Relaxed structures from a DFT study of Si on N's site in Al7BN8 (Cm)

They can include metastable forms and reference structures, such as a clean host or a free molecule. Learned potentials proposed many of the starting structures, and made any amorphous part.

A periodic cell (Al42B6N47Si, charge +4, net moment 1 μB), relaxed in HSE06 with forces of up to 0.14 eV/Å left:
96
Lattice="9.7657 0 0.0055 4.8829 -9.1373 0.0027 -0.0177 0 -10.5579" pbc="T T T"
Al 4.852 -3.139 -10.519
N 8.001 -3.105 -10.535
N 3.152 -0.072 -10.537
Al 5.018 -0.073 -10.528
N 13.001 -6.128 -10.336
Al 7.475 -4.699 -9.823
Al 12.257 -7.74 -9.72
N 10.282 -4.649 -9.653
Al 12.115 -4.585 -9.658
Al 7.341 -1.632 -9.655
N 10.391 -1.587 -9.665
Al 2.502 -1.539 -9.654
Al 7.456 -7.739 -9.634
N 10.399 -7.642 -9.609
N 5.481 -1.629 -9.612
N 5.561 -7.732 -9.485
N 5.491 -4.659 -9.544
Al 4.073 -6.008 -8.308
N 13.076 -7.755 -7.995
N 7.866 -4.892 -8.002
Al 9.728 -1.634 -7.954
Al 9.722 -4.595 -7.876
Al 5.007 -1.499 -7.852
Si 5.021 -8.274 -7.843
N 7.995 -7.934 -7.766
Al 9.919 -7.611 -7.833
Al 6.042 -4.436 -7.782
N 3.073 -1.406 -7.754
N 2.832 -4.763 -7.744
N 7.858 -1.685 -7.722
N 5.487 -6.087 -7.064
N 10.467 -9.116 -6.97
Al 12.299 -9.103 -6.961
Al 7.376 -6.375 -6.967
N 10.377 -3.055 -7.018
Al 2.473 -3.039 -6.954
B 2.984 -0.086 -6.978
N 10.522 -6.056 -6.922
N 5.798 -2.89 -6.86
B 11.951 -5.713 -6.701
B 7.256 -2.575 -6.67
N 3.029 -0.02 -5.455
N 12.67 -6.017 -5.392
N 7.872 -2.953 -5.356
Al 4.844 -6.06 -5.312
N 7.96 -6.101 -5.266
Al 9.775 -3.004 -5.267
Al 4.95 -9.061 -5.234
Al 9.84 -9.13 -5.219
N 12.863 -9.088 -5.223
Al 9.815 -6.082 -5.168
N 3.098 -3.051 -5.24
Al 4.956 -3.035 -5.173
Al 7.373 -7.59 -4.355
N 5.487 -7.549 -4.377
N 5.478 -4.594 -4.362
Al 7.354 -4.599 -4.362
Al 2.507 -1.548 -4.357
N 10.396 -1.476 -4.405
N 10.37 -7.619 -4.319
Al 12.232 -7.599 -4.311
Al 2.455 -4.491 -4.273
N 10.34 -4.515 -4.339
N 5.488 -1.496 -4.3
Al 7.363 -1.429 -4.272
Al 4.957 -7.659 -2.589
Al 4.97 -4.587 -2.57
Al 9.839 -4.611 -2.554
Al 9.867 -1.517 -2.586
N 12.819 -7.751 -2.474
Al 9.868 -7.64 -2.539
N 7.941 -7.536 -2.546
N 7.924 -4.748 -2.526
N 3.051 -4.464 -2.462
N 3.034 -1.694 -2.508
Al 4.951 -1.574 -2.522
N 7.945 -1.411 -2.492
B 7.375 -6.179 -1.785
N 5.736 -6.143 -1.768
N 10.606 -3.066 -1.758
N 10.48 -6.119 -1.685
B 2.456 -3.069 -1.723
N 5.549 -3.097 -1.671
Al 7.387 -3.08 -1.713
B 7.357 -0.067 -1.706
N 0.681 -0.008 -1.704
Al 2.519 -0.036 -1.704
N 5.735 -0.041 -1.708
Al 12.321 -6.112 -1.632
N 7.867 -6.236 -0.218
N 2.976 -3.101 -0.089
N 7.886 -0.097 -0.148
Al 5.186 -6.188 -0.03
Al 9.771 -6.174 -0.013
Al 9.892 -3.097 -0.03
Al 9.782 -0.082 0.002

A periodic cell (Al42B6N47Si, charge +3), relaxed in HSE06 with forces of up to 0.11 eV/Å left:
96
Lattice="9.7657 0 0.0055 4.8829 -9.1373 0.0027 -0.0177 0 -10.5579" pbc="T T T"
Al 5.145 -6.194 -10.553
Al 4.857 -3.141 -10.521
N 8.008 -3.114 -10.545
N 3.148 -0.071 -10.53
Al 5.014 -0.07 -10.526
Al 9.771 -0.097 -10.512
N 12.993 -6.145 -10.368
Al 7.474 -4.707 -9.829
Al 12.269 -7.74 -9.705
N 10.302 -4.667 -9.663
Al 2.503 -1.557 -9.666
Al 7.333 -1.643 -9.661
N 10.415 -1.65 -9.726
Al 7.442 -7.739 -9.615
N 10.403 -7.648 -9.611
N 5.511 -4.644 -9.558
Al 12.145 -4.615 -9.649
N 5.471 -1.628 -9.613
N 5.555 -7.726 -9.441
Al 4.12 -6.064 -8.188
N 13.052 -7.75 -7.973
N 7.874 -4.886 -8.015
Al 9.699 -1.649 -8.023
Al 9.725 -4.599 -7.888
Al 4.997 -1.483 -7.851
Si 4.994 -8.454 -7.819
N 8.005 -7.915 -7.759
Al 9.921 -7.606 -7.833
Al 6.05 -4.379 -7.795
N 3.065 -1.394 -7.755
N 2.842 -4.771 -7.747
N 7.823 -1.73 -7.743
N 10.468 -9.11 -6.97
Al 12.304 -9.128 -6.972
Al 7.335 -6.36 -6.965
N 5.508 -5.92 -6.994
N 10.369 -3.055 -7.042
Al 2.464 -3.037 -6.964
B 2.969 -0.067 -6.975
N 10.525 -6.055 -6.925
N 5.775 -2.86 -6.843
B 11.956 -5.721 -6.708
B 7.234 -2.575 -6.672
N 12.673 -6.012 -5.386
N 7.865 -2.951 -5.358
N 3.037 -0.01 -5.447
Al 4.985 -9 -5.303
N 7.961 -6.096 -5.264
Al 4.856 -6.038 -5.287
Al 9.772 -2.981 -5.289
Al 9.843 -9.125 -5.222
N 12.87 -9.09 -5.232
Al 9.812 -6.077 -5.179
N 3.088 -3.043 -5.243
Al 4.948 -3.03 -5.163
Al 7.367 -7.581 -4.351
Al 7.35 -4.593 -4.363
N 10.335 -4.503 -4.358
Al 2.496 -1.537 -4.363
N 10.389 -1.446 -4.422
N 10.376 -7.612 -4.324
Al 12.243 -7.603 -4.322
N 5.486 -7.524 -4.338
N 5.478 -4.573 -4.328
Al 2.451 -4.488 -4.28
N 5.491 -1.487 -4.297
Al 7.373 -1.421 -4.278
Al 4.956 -7.661 -2.568
Al 9.837 -4.615 -2.575
Al 9.871 -1.505 -2.597
N 12.815 -7.759 -2.476
Al 9.868 -7.643 -2.546
N 7.941 -7.54 -2.541
N 7.924 -4.75 -2.527
Al 4.972 -4.589 -2.55
N 3.051 -4.469 -2.47
N 3.034 -1.693 -2.511
Al 4.951 -1.57 -2.524
N 7.947 -1.411 -2.494
B 7.373 -6.186 -1.771
N 10.61 -3.075 -1.79
N 5.736 -6.143 -1.735
N 10.475 -6.12 -1.699
B 2.459 -3.081 -1.731
N 5.553 -3.089 -1.671
Al 7.391 -3.08 -1.718
B 7.361 -0.064 -1.703
N 0.676 -0.01 -1.683
Al 2.512 -0.037 -1.696
N 5.733 -0.039 -1.707
Al 12.317 -6.119 -1.636
N 7.879 -6.246 -0.216
N 2.99 -3.121 -0.098
Al 9.903 -3.133 -0.063
N 7.886 -0.103 -0.141
Al 9.78 -6.184 -0.018

A periodic cell (Al42B6N47Si, charge +2, net moment 1 μB), relaxed in HSE06:
96
Lattice="9.7657 0 0.0055 4.8829 -9.1373 0.0027 -0.0177 0 -10.5579" pbc="T T T"
N 12.902 -6.114 -10.543
N 7.982 -3.048 -10.536
N 3.09 -0.003 -10.494
Al 4.969 -0.005 -10.54
Al 2.437 -1.575 -9.771
N 5.507 -7.648 -9.654
Al 12.231 -7.603 -9.696
Al 2.477 -4.634 -9.665
Al 7.341 -4.53 -9.652
Al 7.267 -1.561 -9.708
N 10.312 -1.563 -9.693
Al 7.398 -7.623 -9.605
N 10.361 -7.597 -9.646
N 5.464 -4.553 -9.639
N 10.356 -4.614 -9.629
N 5.405 -1.562 -9.644
Al 4.84 -7.503 -7.974
Al 9.533 -1.871 -8.042
Al 4.935 -4.591 -7.867
Al 9.813 -4.642 -7.863
N 2.899 -1.616 -7.929
Al 4.89 -1.53 -7.862
Al 9.998 -7.58 -7.843
N 12.759 -7.527 -7.818
N 3.033 -4.773 -7.806
N 7.888 -4.375 -7.804
N 7.751 -1.691 -7.835
N 8.123 -7.491 -7.694
Si 1.53 -0.52 -7.315
N 5.551 -6.135 -7.007
N 10.648 -6.077 -6.973
B 12.23 -6.064 -6.968
Al 2.452 -3.186 -6.988
N 5.646 -3.066 -7.012
N 10.371 -3.123 -7.007
B 7.258 -3.04 -7.009
N 5.515 -0.022 -6.992
Al 7.366 -0.033 -6.996
Al 7.384 -5.932 -6.927
B 7.695 -8.452 -6.642
N 12.775 -6.068 -5.407
N 7.84 -3.013 -5.411
N 12.882 -9.13 -5.263
N 8.043 -8.923 -5.266
Al 4.89 -6.087 -5.278
N 3.113 -3.001 -5.282
Al 4.993 -3.034 -5.253
Al 9.744 -3.045 -5.274
Al 9.902 -9.085 -5.213
Al 9.911 -6.066 -5.232
N 8.021 -6.018 -5.213
Al 0.066 -0.036 -5.141
N 5.517 -7.601 -4.37
Al 12.297 -7.604 -4.351
N 5.492 -4.585 -4.366
Al 2.501 -4.508 -4.365
N 10.389 -4.52 -4.358
Al 2.529 -1.505 -4.36
N 10.444 -7.58 -4.32
Al 7.371 -4.541 -4.332
N 10.406 -1.556 -4.341
N 5.495 -1.495 -4.345
Al 7.367 -1.493 -4.348
Al 7.4 -7.456 -4.243
Al 4.961 -7.627 -2.563
Al 9.871 -7.592 -2.555
Al 4.962 -4.552 -2.586
Al 9.843 -4.589 -2.59
Al 4.955 -1.529 -2.566
Al 9.853 -1.523 -2.556
N 12.821 -7.747 -2.514
N 7.943 -7.447 -2.451
N 7.927 -4.689 -2.5
N 3.046 -4.435 -2.538
N 3.042 -1.63 -2.52
N 7.931 -1.389 -2.52
N 5.724 -6.088 -1.751
N 10.6 -3.065 -1.76
Al 7.39 -9.118 -1.684
N 10.596 -9.136 -1.728
B 7.351 -6.083 -1.694
N 10.442 -6.079 -1.703
Al 12.279 -6.086 -1.71
B 2.457 -3.081 -1.747
N 5.545 -3.044 -1.72
Al 7.38 -3.043 -1.708
N 0.67 -0.002 -1.717
B 7.343 -0.003 -1.726
N 2.963 -3.099 -0.185
N 7.86 -6.084 -0.098
N 7.852 -0.016 -0.137
Al 5.029 -6.089 -0.01
Al 9.757 -6.099 -0.006
Al 4.855 -3.069 -0.021
Al 9.874 -3.113 -0.043
Al 9.749 -0.019 -0.009

A periodic cell (Al42B6N47Si, charge +1, net moment 2 μB), relaxed in HSE06:
96
Lattice="9.7657 0 0.0055 4.8829 -9.1373 0.0027 -0.0177 0 -10.5579" pbc="T T T"
Al 4.867 -9.136 -10.537
N 7.985 -9.136 -10.52
Al 9.86 -9.135 -10.546
N 12.906 -6.084 -10.536
N 8.023 -3.051 -10.54
N 10.358 -7.587 -9.67
Al 12.204 -7.577 -9.707
Al 7.321 -1.558 -9.711
N 5.474 -1.547 -9.673
N 5.491 -7.606 -9.65
Al 7.396 -7.633 -9.626
Al 2.486 -4.602 -9.645
N 10.367 -4.606 -9.625
N 5.484 -4.528 -9.627
Al 7.369 -4.533 -9.643
Al 2.513 -1.501 -9.629
N 10.373 -1.528 -9.647
Al 4.704 -7.297 -8.016
Al 9.585 -1.837 -8.013
Al 9.947 -7.611 -7.863
Al 4.948 -4.524 -7.851
Al 5.064 -1.522 -7.865
N 8.063 -7.708 -7.809
N 12.663 -7.426 -7.829
N 3.03 -4.689 -7.796
Al 9.832 -4.61 -7.849
N 7.914 -4.446 -7.794
N 7.778 -1.711 -7.834
N 3.181 -1.424 -7.811
Si 0.895 0 -7.078
B 7.702 -9.134 -7.016
N 10.478 -9.135 -6.985
N 5.54 -6.054 -7.002
Al 7.396 -6.11 -6.991
N 10.59 -6.072 -6.979
B 12.174 -6.049 -6.98
N 5.704 -3.061 -6.981
B 7.29 -3.083 -6.984
N 10.423 -3.079 -6.999
Al 2.513 -3.024 -6.992
Al 7.437 0.001 -6.982
N 7.985 -9.136 -5.373
N 12.741 -6.087 -5.403
N 7.858 -3.047 -5.406
Al 9.853 -9.136 -5.25
Al 4.873 -6.095 -5.276
N 7.993 -6.096 -5.256
N 3.11 -3.038 -5.258
Al 9.756 -3.039 -5.273
N 12.782 -9.136 -5.191
Al 9.868 -6.082 -5.241
Al 4.984 -3.051 -5.243
Al 14.574 -9.136 -4.945
Al 7.401 -7.598 -4.361
N 5.486 -4.598 -4.361
Al 7.366 -4.606 -4.367
Al 2.483 -4.528 -4.369
N 10.369 -4.535 -4.358
Al 2.518 -1.536 -4.363
N 5.498 -7.576 -4.313
N 10.365 -7.609 -4.33
Al 12.217 -7.603 -4.332
N 10.381 -1.559 -4.31
N 5.483 -1.525 -4.333
Al 7.334 -1.531 -4.334
Al 9.831 -7.599 -2.56
Al 9.838 -4.587 -2.586
Al 4.955 -4.547 -2.589
Al 4.949 -1.535 -2.563
N 12.808 -7.738 -2.504
Al 4.961 -7.602 -2.528
N 7.916 -7.482 -2.505
N 7.922 -4.704 -2.522
N 3.04 -4.43 -2.523
N 3.033 -1.652 -2.508
Al 9.845 -1.532 -2.525
N 7.926 -1.397 -2.507
N 5.539 -9.135 -1.697
Al 7.38 -9.136 -1.69
N 10.596 -9.135 -1.736
B 12.222 -9.135 -1.721
N 5.723 -6.069 -1.742
B 7.345 -6.087 -1.724
N 10.431 -6.085 -1.711
Al 12.268 -6.075 -1.701
Al 7.385 -3.059 -1.704
N 10.606 -3.065 -1.739
B 2.462 -3.047 -1.727
N 5.548 -3.048 -1.713
N 12.754 -9.136 -0.124
N 7.859 -6.084 -0.124
N 2.977 -3.051 -0.126
Al 5.038 -6.053 -0.012
Al 9.752 -6.087 -0.007
Al 9.921 -3.081 -0.009
Al 4.87 -3.047 -0.01

A periodic cell (Al42B6N47Si, net moment 1 μB), relaxed in HSE06:
96
Lattice="9.7657 0 0.0055 4.8829 -9.1373 0.0027 -0.0177 0 -10.5579" pbc="T T T"
N 8.016 -3.069 -10.55
Al 5.014 -6.062 -10.541
N 12.902 -6.086 -10.539
Al -0.008 -0.012 -10.511
N 3.104 -0.005 -10.519
Al 4.982 -0.005 -10.546
N 10.37 -7.596 -9.67
Al 12.225 -7.579 -9.689
N 5.487 -1.551 -9.679
Al 7.339 -1.575 -9.701
N 10.372 -1.573 -9.692
N 5.483 -7.608 -9.616
Al 7.385 -7.645 -9.612
Al 2.483 -4.604 -9.648
N 10.366 -4.623 -9.639
N 5.483 -4.523 -9.629
Al 7.367 -4.544 -9.642
Al 2.499 -1.511 -9.627
Al 9.644 -1.814 -7.992
Al 9.946 -7.626 -7.863
Al 4.742 -7.311 -7.917
Al 9.825 -4.631 -7.859
Al 4.94 -4.502 -7.854
Al 5.07 -1.518 -7.87
N 8.062 -7.715 -7.808
N 12.674 -7.411 -7.824
N 3.027 -4.684 -7.807
N 7.914 -4.464 -7.804
N 7.793 -1.746 -7.841
N 3.194 -1.436 -7.819
Si 0.842 -0.026 -7.082
Al 7.383 -6.115 -6.989
N 10.589 -6.092 -6.984
B 12.174 -6.066 -6.995
N 5.54 -5.979 -6.985
B 7.296 -3.073 -7.006
N 10.422 -3.142 -7.006
Al 2.501 -3.025 -6.999
N 5.708 -3.045 -6.983
B 2.781 -0.011 -7.025
N 5.621 -0.003 -6.992
Al 7.478 -0.013 -6.987
N 7.989 -9.136 -5.374
N 12.744 -6.086 -5.396
N 7.863 -3.045 -5.403
Al 9.858 -9.135 -5.26
Al 4.881 -6.085 -5.267
N 7.995 -6.097 -5.255
N 3.11 -3.034 -5.261
Al 9.762 -3.025 -5.29
N 12.787 -9.13 -5.182
Al 9.869 -6.08 -5.249
Al 4.988 -3.045 -5.247
Al 14.598 -9.077 -4.984
Al 7.391 -7.599 -4.362
N 5.489 -4.584 -4.351
Al 7.368 -4.602 -4.372
Al 2.483 -4.527 -4.375
N 10.368 -4.531 -4.364
Al 2.509 -1.528 -4.374
N 10.368 -7.607 -4.332
Al 12.221 -7.603 -4.33
N 5.497 -7.54 -4.261
N 5.491 -1.52 -4.334
Al 7.348 -1.525 -4.336
N 10.375 -1.532 -4.317
Al 9.83 -7.603 -2.564
Al 4.956 -4.552 -2.582
Al 9.836 -4.59 -2.595
Al 4.948 -1.535 -2.569
N 12.804 -7.742 -2.493
Al 4.958 -7.598 -2.502
N 7.918 -7.489 -2.502
N 7.921 -4.708 -2.523
N 3.04 -4.438 -2.527
N 3.031 -1.651 -2.513
Al 9.847 -1.522 -2.53
N 7.927 -1.398 -2.501
N 10.605 -3.071 -1.757
N 5.539 -9.133 -1.68
N 5.722 -6.064 -1.716
B 7.342 -6.092 -1.713
N 10.427 -6.088 -1.716
Al 12.265 -6.079 -1.7
B 2.46 -3.052 -1.729
Al 7.383 -3.062 -1.709
N 5.546 -3.046 -1.718
Al 2.495 -0.001 -1.689
N 5.712 0 -1.737
B 7.342 -0.001 -1.715
N 7.86 -6.097 -0.122
N 2.981 -3.057 -0.136
N 7.876 -0.005 -0.116
Al 9.754 -6.104 -0.009
Al 9.912 -3.101 -0.025
Al 4.872 -3.047 -0.013

A periodic cell (Al42B6N47Si, charge -1), relaxed in HSE06 with forces of up to 0.10 eV/Å left:
96
Lattice="9.7657 0 0.0055 4.8829 -9.1373 0.0027 -0.0177 0 -10.5579" pbc="T T T"
N 8.009 -3.072 -10.551
N 12.891 -6.067 -10.547
Al 0 -0.001 -10.489
N 3.104 -0.001 -10.517
Al 4.981 0 -10.542
N 5.486 -7.555 -9.701
N 10.375 -7.593 -9.676
Al 12.231 -7.565 -9.685
Al 7.348 -1.574 -9.688
N 10.37 -1.583 -9.697
N 5.493 -1.544 -9.679
Al 7.37 -7.639 -9.613
Al 2.479 -4.594 -9.644
N 10.363 -4.629 -9.634
N 5.481 -4.508 -9.636
Al 7.362 -4.544 -9.64
Al 2.488 -1.5 -9.616
Al 4.779 -7.36 -7.972
Al 9.663 -1.775 -7.969
Al 9.958 -7.629 -7.864
Al 9.819 -4.63 -7.856
Al 4.935 -4.508 -7.859
Al 5.077 -1.51 -7.867
N 8.078 -7.708 -7.816
N 12.682 -7.38 -7.835
N 3.025 -4.669 -7.808
N 7.909 -4.471 -7.804
N 7.8 -1.758 -7.838
N 3.199 -1.432 -7.82
Si 5.683 -9.135 -7.026
Al 7.375 -6.127 -6.996
N 10.587 -6.092 -6.985
B 12.179 -6.065 -7.008
N 5.536 -5.985 -7.01
B 7.297 -3.072 -7.01
N 10.419 -3.15 -7.008
Al 2.493 -3.012 -6.999
N 5.705 -3.046 -6.987
B 2.755 -0.003 -7.026
N 5.65 0 -6.993
Al 7.535 0 -6.983
N 12.746 -6.089 -5.399
N 7.864 -3.049 -5.402
N 3.127 -0.002 -5.367
Al 4.885 -6.126 -5.29
N 7.99 -6.107 -5.258
Al 9.868 -6.088 -5.252
Al 4.985 -3.051 -5.254
N 3.107 -3.033 -5.261
Al 9.769 -3.013 -5.288
Al 4.993 -0.001 -5.266
N 7.899 -0.001 -5.16
Al 9.743 0 -4.991
Al 7.376 -7.612 -4.369
N 5.484 -4.599 -4.372
Al 7.364 -4.607 -4.383
Al 2.482 -4.531 -4.385
N 10.367 -4.539 -4.369
Al 2.493 -1.528 -4.371
N 10.375 -7.607 -4.329
Al 12.233 -7.611 -4.327
N 5.493 -1.532 -4.332
Al 7.351 -1.528 -4.329
N 5.488 -7.556 -4.242
N 10.371 -1.581 -4.239
Al 9.827 -7.604 -2.568
Al 4.954 -4.551 -2.604
Al 9.837 -4.587 -2.601
Al 4.944 -1.535 -2.572
N 12.801 -7.739 -2.48
Al 4.958 -7.604 -2.495
N 7.915 -7.488 -2.503
N 7.921 -4.701 -2.531
N 3.038 -4.437 -2.533
N 3.033 -1.65 -2.506
Al 9.841 -1.535 -2.492
N 7.919 -1.398 -2.483
B 7.339 -6.087 -1.718
N 10.421 -6.088 -1.721
Al 12.258 -6.075 -1.703
N 5.722 -6.049 -1.736
B 2.457 -3.05 -1.721
Al 7.376 -3.063 -1.707
N 10.605 -3.089 -1.733
N 5.539 -3.05 -1.724
N 0.652 0 -1.668
Al 2.489 0 -1.685
N 5.706 0 -1.735
B 7.34 0 -1.704
N 7.865 -6.09 -0.129
N 2.983 -3.049 -0.132
N 7.877 -0.001 -0.108
Al 9.754 -6.103 -0.011
Al 5.021 -6.031 -0.012
Al 9.904 -3.107 -0.01
Al 4.872 -3.035 -0.013

A periodic cell (Al42B6N47Si, charge +5), relaxed in DD-RSH-CAM with forces of up to 0.16 eV/Å left:
96
Lattice="9.7657 0 0.0055 4.8829 -9.1373 0.0027 -0.0177 0 -10.5579" pbc="T T T"
Al 4.842 -3.128 -10.515
N 7.989 -3.096 -10.524
N 3.152 -0.071 -10.54
Al 5.017 -0.074 -10.53
N 12.994 -6.102 -10.336
Al 7.486 -4.697 -9.823
Al 7.469 -7.736 -9.656
Al 12.25 -7.729 -9.74
Al 12.073 -4.553 -9.683
Al 7.346 -1.617 -9.653
N 10.398 -7.637 -9.614
N 10.253 -4.63 -9.643
N 5.491 -1.626 -9.609
Al 2.497 -1.517 -9.635
N 10.363 -1.521 -9.59
N 5.569 -7.71 -9.533
N 5.465 -4.678 -9.526
Al 4.003 -5.924 -8.436
N 13.103 -7.731 -8.034
N 7.853 -4.918 -7.999
Si 5.078 -7.988 -7.856
Al 9.72 -4.604 -7.863
Al 9.743 -1.643 -7.884
Al 5.026 -1.512 -7.851
N 8.004 -7.951 -7.775
Al 9.933 -7.627 -7.837
Al 6.048 -4.482 -7.786
N 2.813 -4.751 -7.739
N 7.889 -1.651 -7.703
N 3.09 -1.417 -7.749
N 5.47 -6.284 -7.132
N 10.489 -9.124 -6.972
Al 12.323 -9.071 -6.965
Al 7.443 -6.4 -6.967
N 10.381 -3.07 -6.992
B 2.999 -0.102 -6.978
N 10.516 -6.062 -6.915
Al 2.478 -3.036 -6.942
N 5.824 -2.925 -6.877
B 11.942 -5.714 -6.696
B 7.275 -2.573 -6.663
N 3.038 -0.031 -5.461
N 12.668 -6.024 -5.398
N 7.878 -2.955 -5.352
Al 4.827 -6.097 -5.318
N 7.959 -6.112 -5.264
N 12.852 -9.091 -5.215
Al 9.818 -6.091 -5.154
N 3.105 -3.058 -5.236
Al 4.962 -3.044 -5.184
Al 9.775 -3.03 -5.242
Al 4.967 -0.003 -5.225
Al 4.91 -9.132 -5.144
N 5.489 -7.587 -4.41
Al 7.382 -7.608 -4.359
N 5.478 -4.623 -4.402
Al 7.355 -4.608 -4.361
Al 2.518 -1.56 -4.35
N 10.404 -1.516 -4.372
N 10.366 -7.63 -4.317
Al 12.219 -7.602 -4.303
Al 2.454 -4.493 -4.27
N 10.343 -4.531 -4.322
N 5.485 -1.512 -4.303
Al 7.351 -1.439 -4.263
Al 4.958 -7.662 -2.599
Al 4.965 -4.584 -2.592
Al 9.861 -1.529 -2.561
N 12.824 -7.741 -2.48
Al 9.866 -7.642 -2.536
N 7.939 -7.535 -2.55
N 7.922 -4.744 -2.528
Al 9.839 -4.606 -2.537
N 3.049 -4.457 -2.464
N 3.034 -1.692 -2.505
Al 4.949 -1.578 -2.522
N 7.94 -1.413 -2.489
B 7.377 -6.174 -1.8
N 5.735 -6.139 -1.801
N 10.479 -6.119 -1.68
B 2.45 -3.053 -1.714
N 5.542 -3.107 -1.669
Al 7.38 -3.081 -1.708
N 10.597 -3.058 -1.721
B 7.349 -0.07 -1.704
N 0.681 -0.009 -1.707
Al 2.519 -0.036 -1.705
N 5.732 -0.044 -1.709
Al 12.316 -6.103 -1.647
N 7.863 -6.225 -0.22
N 7.886 -0.085 -0.152
Al 5.203 -6.178 -0.07
N 2.962 -3.076 -0.077
Al 9.768 -6.165 -0.014
Al 9.874 -3.058 0.005
Al 9.774 -0.059 -0.009

A periodic cell (Al42B6N47Si, charge +4, net moment 1 μB), relaxed in DD-RSH-CAM with forces of up to 0.13 eV/Å left:
96
Lattice="9.7657 0 0.0055 4.8829 -9.1373 0.0027 -0.0177 0 -10.5579" pbc="T T T"
Al 4.853 -3.137 -10.518
N 8.001 -3.108 -10.534
N 3.151 -0.073 -10.537
Al 5.018 -0.073 -10.527
N 12.999 -6.126 -10.333
Al 7.478 -4.705 -9.824
Al 12.263 -7.739 -9.723
N 10.283 -4.651 -9.653
Al 12.113 -4.586 -9.658
Al 7.341 -1.633 -9.659
N 10.39 -1.594 -9.669
Al 2.502 -1.539 -9.655
Al 7.456 -7.743 -9.635
N 10.405 -7.644 -9.611
N 5.485 -1.628 -9.612
N 5.563 -7.735 -9.492
N 5.496 -4.659 -9.543
Al 4.066 -6.001 -8.293
N 13.081 -7.753 -8.003
N 7.868 -4.901 -8.009
Al 9.722 -1.642 -7.963
Si 5.012 -8.282 -7.866
Al 9.724 -4.601 -7.877
Al 5.018 -1.5 -7.852
N 8.002 -7.933 -7.765
Al 9.925 -7.615 -7.834
Al 6.051 -4.437 -7.785
N 3.084 -1.405 -7.752
N 2.821 -4.765 -7.74
N 7.859 -1.682 -7.719
N 5.487 -6.077 -7.065
N 10.476 -9.115 -6.97
Al 12.307 -9.099 -6.961
Al 7.375 -6.377 -6.97
N 10.375 -3.055 -7.022
Al 2.471 -3.034 -6.952
B 2.996 -0.084 -6.978
N 10.518 -6.057 -6.917
N 5.807 -2.892 -6.862
B 11.941 -5.709 -6.695
B 7.259 -2.571 -6.667
N 3.039 -0.02 -5.457
N 12.667 -6.013 -5.391
N 7.873 -2.947 -5.355
Al 4.844 -6.058 -5.314
N 7.957 -6.102 -5.268
Al 9.773 -3.003 -5.269
Al 4.938 -9.061 -5.212
Al 9.847 -9.129 -5.219
N 12.857 -9.086 -5.218
Al 9.81 -6.081 -5.167
N 3.098 -3.048 -5.24
Al 4.958 -3.034 -5.175
Al 7.371 -7.588 -4.357
N 5.483 -7.549 -4.372
N 5.476 -4.593 -4.361
Al 7.349 -4.6 -4.363
Al 2.506 -1.547 -4.36
N 10.394 -1.477 -4.402
N 10.368 -7.617 -4.318
Al 12.226 -7.596 -4.311
Al 2.452 -4.486 -4.275
N 10.337 -4.514 -4.339
N 5.487 -1.496 -4.3
Al 7.359 -1.428 -4.269
Al 4.957 -7.655 -2.583
Al 4.969 -4.586 -2.569
Al 9.838 -4.611 -2.556
Al 9.867 -1.519 -2.583
N 12.819 -7.746 -2.476
Al 9.865 -7.64 -2.539
N 7.938 -7.537 -2.547
N 7.923 -4.747 -2.528
N 3.049 -4.463 -2.466
N 3.035 -1.691 -2.51
Al 4.951 -1.574 -2.523
N 7.944 -1.413 -2.493
B 7.373 -6.181 -1.781
N 5.734 -6.141 -1.759
N 10.604 -3.069 -1.757
N 10.478 -6.119 -1.687
B 2.454 -3.069 -1.723
N 5.548 -3.097 -1.671
Al 7.385 -3.082 -1.711
B 7.355 -0.068 -1.704
N 0.681 -0.009 -1.707
Al 2.517 -0.036 -1.702
N 5.732 -0.041 -1.708
Al 12.317 -6.11 -1.636
N 7.872 -6.237 -0.215
N 2.979 -3.101 -0.085
N 7.889 -0.096 -0.148
Al 5.18 -6.185 -0.023
Al 9.776 -6.176 -0.014
Al 9.891 -3.103 -0.031
Al 9.783 -0.089 0
